Simulation summary

compound, space group, theory, calculated VBM–CBM gap [eV]
orthorhombic C3Si, Pmma, HSE06, 1.32